First-principles data

When Ga$_3$NP$_2$ (100) (I$\bar{4}$m2) (3.6 Å film) is calculated with PBEsol+D3, the conduction band minimum below the vacuum level is 3.95 eV.